At the PET-OMat-S+D3(BJ) (machine-learned potential) level, magnesium arsenide (MgAs2) (I4122, #98) (+1.8% shear, axes [110] and [001]) shows a directionally averaged lattice thermal conductivity κL at 300 K of 3.385 W/mK, a κL (⊥ c, 300 K) of 2.802 W/mK, a lattice thermal conductivity κL along c at 300 K of 4.552 W/mK and a direction-averaged lattice contribution to the thermal conductivity at 300 K with every element isotopically pure of 3.404 W/mK.

According to LDA, MgTiIrTl intermetallic (F-43m, #216) has a lowest optical-branch frequency at the BZ center (negative for an imaginary mode) of 131.5 cm^-1.

According to r2SCAN+D3(BJ), BiSb3S4Te2 (Cm) has a volume of 28 Å³/atom.

According to PET-MAD-S 1.6 (machine-learned potential), sodium barium phosphide (Na4BaP2) (R-3m, #166) (lattice fixed to that of Na4RaP2) has a lowest optical-branch frequency at the BZ center (negative for an imaginary mode) of 61.78 cm^-1.